In2O3 in the amorphous phase, O atom (bonded to 3 In; 3.08 Å from the defect) at two interstitial H from a split H2 (charge 0; as one H on metal and a hydroxyl; the metals nearest to either H are In at 1.7 Å, In at 2.7 Å, In at 2.8 Å, In at 2.9 Å and In at 3.2 Å) / DFT (r2SCAN) (remark: not checked against measurements; a learned potential made the glass; includes a lasting rearrangement of the glass; with the core hole its sign may differ) / ΔEB(O 1s, initial state) with respect to the pristine-film O average -0.16 eV / ΔEB(O 1s, initial state) with respect to the same site in the defect-free cell 0.10 eV
amorphous oxide with a metal composition of In:Ga:Zn = 2:3:1, O atom (bonded to 1 In and 3 Ga; 2.93 Å from the defect) at interstitial H (charge -1; as H on metal; nearest metals Ga at 1.7 Å, In at 2.2 Å, Ga at 2.8 Å, Zn at 2.9 Å and In at 3.0 Å) / DFT (r2SCAN) (remark: not checked against measurements; a learned potential made the glass; usually not the lowest form at this charge; includes a lasting rearrangement of the glass; without the cell's charged background, about 0.2 eV higher per unit of positive charge; with the core hole its sign may differ) / ΔEB(O 1s, initial state) with respect to the pristine-film O average 0.32 eV / ΔEB(O 1s, initial state) with respect to the same site in the defect-free cell 0.11 eV
amorphous In-Ga-Zn oxide (In:Ga:Zn = 1:4:1), O atom (bonded to 3 Ga; 3.43 Å from the defect) at an O vacancy (charge 0; the missing O was bonded to 2 Ga and 1 Zn; nearest metals Ga at 1.5 Å, Ga at 1.6 Å, Zn at 2.7 Å, Ga at 3.0 Å and Ga at 3.5 Å) / DFT (r2SCAN) (remark: not checked against measurements; a learned potential made the glass; with the core hole its sign may differ) / ΔEB(O 1s, initial state) with respect to the pristine-film O average 0.01 eV / ΔEB(O 1s, initial state) with respect to the same site in the defect-free cell 0.12 eV
amorphous oxide with a metal composition of In:Ga:Zn = 1:2:1, O atom (bonded to 1 In, 1 Ga and 2 Zn; 3.25 Å from the defect) at an O vacancy holding one H (charge -1; as H on metal; the missing O was bonded to 1 In, 1 Ga and 1 Zn; nearest metals Zn at 1.7 Å, Ga at 1.9 Å, In at 2.6 Å, Ga at 3.0 Å and Ga at 3.4 Å) / DFT (r2SCAN) (remark: not checked against measurements; a learned potential made the glass; it may ionize in a larger cell; metals trap two of the electrons, and in HSE06 such forms are almost never as stable as charge +1; without the cell's charged background, about 0.2 eV higher per unit of positive charge; with the core hole its sign may differ) / ΔEB(O 1s, initial state) with respect to the pristine-film O average 0.09 eV / ΔEB(O 1s, initial state) with respect to the same site in the defect-free cell -0.04 eV
amorphous oxide with a metal composition of In:Ga:Zn = 1:3:6, O atom (bonded to 4 Zn; 3.52 Å from the defect) at an O vacancy holding one H (charge -1; as H on metal; the missing O was bonded to 3 In and 1 Zn; nearest metals In at 2.1 Å, Zn at 2.3 Å, In at 2.4 Å, In at 2.4 Å and In at 3.1 Å) / DFT (r2SCAN) (remark: not checked against measurements; a learned potential made the glass; it may ionize in a larger cell; metals trap two of the electrons, and in HSE06 such forms are almost never as stable as charge +1; without the cell's charged background, about 0.2 eV higher per unit of positive charge; with the core hole its sign may differ) / ΔEB(O 1s, initial state) with respect to the pristine-film O average 0.04 eV / ΔEB(O 1s, initial state) with respect to the same site in the defect-free cell 0.20 eV
InGaZnO4 in the amorphous phase, O atom (bonded to 2 In and 1 Ga; 3.07 Å from the defect) at interstitial H (charge -1; as a hydroxyl; nearest metals Ga at 2.6 Å, Ga at 2.7 Å, In at 2.9 Å, Ga at 3.0 Å and Ga at 3.4 Å) / DFT (r2SCAN) (remark: not checked against measurements; a learned potential made the glass; metals trap two of the electrons, and in HSE06 such forms are almost never as stable as charge +1; includes a lasting rearrangement of the glass; without the cell's charged background, about 0.2 eV higher per unit of positive charge; with the core hole its sign may differ) / ΔEB(O 1s, initial state) with respect to the pristine-film O average -0.26 eV / ΔEB(O 1s, initial state) with respect to the same site in the defect-free cell 0.11 eV
amorphous oxide with a metal composition of In:Ga:Zn = 5:1:6, O atom (bonded to 1 In and 3 Zn; 3.10 Å from the defect) at an O vacancy (charge +2; the missing O was bonded to 2 In and 2 Zn; nearest metals In at 2.2 Å, Zn at 2.5 Å, Zn at 2.5 Å, Zn at 2.9 Å and Zn at 3.2 Å) / DFT (r2SCAN) (remark: not checked against measurements; a learned potential made the glass; includes a lasting rearrangement of the glass; without the cell's charged background, about 0.2 eV higher per unit of positive charge; with the core hole its sign may differ) / ΔEB(O 1s, initial state) with respect to the pristine-film O average 0.25 eV / ΔEB(O 1s, initial state) with respect to the same site in the defect-free cell 0.25 eV
amorphous In-Ga mixed oxide with a molar In-to-Ga ratio of 1:2, O atom (bonded to 2 In and 1 Ga; 2.88 Å from the defect) at an O vacancy holding one H (charge +1; as H on metal; the missing O was bonded to 2 In and 2 Ga; nearest metals Ga at 1.9 Å, In at 2.1 Å, In at 2.3 Å, Ga at 2.5 Å and Ga at 3.7 Å) / DFT (r2SCAN) (remark: not checked against measurements; a learned potential made the glass; the structure isn't a minimum in HSE06; without the cell's charged background, about 0.2 eV higher per unit of positive charge; with the core hole its sign may differ) / ΔEB(O 1s, initial state) with respect to the pristine-film O average 0.47 eV / ΔEB(O 1s, initial state) with respect to the same site in the defect-free cell 0.12 eV
amorphous In-Zn mixed oxide with a molar In-to-Zn ratio of 5:1, O atom (bonded to 3 In and 1 Zn; 3.93 Å from the defect) at interstitial H (charge -1; as H on metal; nearest metals In at 1.9 Å, In at 2.0 Å, In at 2.9 Å, Zn at 3.1 Å and Zn at 3.4 Å) / DFT (r2SCAN) (remark: not checked against measurements; a learned potential made the glass; usually not the lowest form at this charge; without the cell's charged background, about 0.2 eV higher per unit of positive charge; with the core hole its sign may differ) / ΔEB(O 1s, initial state) with respect to the pristine-film O average 0.14 eV / ΔEB(O 1s, initial state) with respect to the same site in the defect-free cell -0.11 eV
amorphous In-Ga oxide (In:Ga = 2:1), O atom (neighbours Ga at 1.92 Å (which has 4 O), In at 2.23 Å (6 O), In at 2.27 Å (5 O), In at 2.40 Å (6 O); 2.77 Å from the defect) at an O vacancy holding one H (charge +1; as H on metal; the missing O was bonded to 1 In and 2 Ga; nearest metals Ga at 1.9 Å, Ga at 2.5 Å, In at 2.6 Å, In at 2.9 Å and Ga at 3.6 Å) / DFT (r2SCAN) (remark: not checked against measurements; a learned potential made the glass; without the cell's charged background, about 0.2 eV higher per unit of positive charge; with the core hole its sign may differ) / ΔEB(O 1s, initial state) with respect to the pristine-film O average 0.83 eV / ΔEB(O 1s, initial state) with respect to the same site in the defect-free cell 0.24 eV
amorphous In-Ga mixed oxide with a molar In-to-Ga ratio of 1:1, O atom (bonded to 3 In and 1 Ga; 3.38 Å from the defect) at an O vacancy with one H 2.4 Å away (charge -1; as H on metal; the missing O was bonded to 1 In and 2 Ga; the metals nearest to the vacant site are Ga at 1.3 Å, In at 1.9 Å, Ga at 2.2 Å, Ga at 3.6 Å and In at 3.6 Å) / DFT (r2SCAN) (remark: not checked against measurements; a learned potential made the glass; metals trap two of the electrons, and in HSE06 such forms are almost never as stable as charge +1; without the cell's charged background, about 0.2 eV higher per unit of positive charge; with the core hole its sign may differ) / ΔEB(O 1s, initial state) with respect to the pristine-film O average -0.39 eV / ΔEB(O 1s, initial state) with respect to the same site in the defect-free cell -0.13 eV
amorphous Ga-Zn mixed oxide with a molar Ga-to-Zn ratio of 2:1, O atom (bonded to 2 Ga and 1 Zn; 3.08 Å from the defect) at an O vacancy (charge +2; the missing O was bonded to 3 Ga; nearest metals Ga at 2.0 Å, Ga at 2.5 Å, Ga at 3.1 Å, Ga at 3.5 Å and Ga at 3.5 Å) / DFT (r2SCAN) (remark: not checked against measurements; a learned potential made the glass; without the cell's charged background, about 0.2 eV higher per unit of positive charge; with the core hole its sign may differ) / ΔEB(O 1s, initial state) with respect to the pristine-film O average 0.16 eV / ΔEB(O 1s, initial state) with respect to the same site in the defect-free cell -0.05 eV